DFT results

Crystal & Symmetry & System & Functional & Isotropic surface stress f (tensile positive) [N/m] \\
\hline
YbNi$_2$Ge$_2$(001) surface & I4/mmm, no. 139 & half a layer of Yb termination above Ge & r²SCAN & 0.6 \\
Ti$_5$Si$_4$(110) surface & P4$_1$2$_1$2, no. 92 & Ti$_5$Si$_4$ termination above 2 Si & r²SCAN & 1.3 \\
ThCr2Si2-type BaRh2As2 & I4/mmm & (001) surface, ending in half a plane of Ba over As & r²SCAN & 0.7 \\
Sm$_3$Ru(001) surface & Pnma, no. 62 & Ru termination above Sm & r²SCAN & -0.2 \\
ZrCuGa$_2$(001) surface & P4/mmm, no. 123 & half a layer of Ga termination above ZrCu & r²SCAN & 0.8 \\
ordered Bi$_2$Te$_{2.5}$Se$_{0.5}$(201) surface & C2/m, no. 12 & half a layer of Se termination above Te & r2SCAN+rVV10 & 0.2 \\
L21 Pd$_2$MnIn(110) surface & - & Pd$_2$MnIn termination above Pd$_2$MnIn & r²SCAN & 1.9 \\
PNF2 & Cmc21 & (010) surface, ending in 2 F over P & r2SCAN+rVV10 & 0.0 \\
AlB2-type MnB2 & P6/mmm & (0001) surface, ending in half a plane of Mn over 2 B & r²SCAN & -0.4 \\
BiScRuO$_6$(10-12) surface & P-31c, no. 163 & 2 O termination above O & r²SCAN & -1.0 \\
ScTeSe$_4$(310) surface & C2/m, no. 12 & half a layer of Te termination above Se & r2SCAN+rVV10 & 0.1 \\
ScGeSe(102) surface & P4/nmm, no. 129 & Sc termination above Ge & r²SCAN & 0.0 \\